Q: What does DFT (r2SCAN) give for orthorhombic LuNiSi2 (space group Immm)?
A: The mean atomic volume is 15.4 A^3/atom.

Task: estimate the DFT (r2SCAN) result for Sr2PdGe2O7 (space group C2/c).
Answer: mean atomic volume 14.4 A^3/atom

Q: What does DFT (r2SCAN) give for Ca2Ir3Si (space group P63/mmc)?
A: The mean atomic volume is 17.1 A^3/atom.

Q: What does DFT (r2SCAN) give for monoclinic NaO6UV (space group P2_1/c)?
A: The mean atomic volume is 14.4 A^3/atom.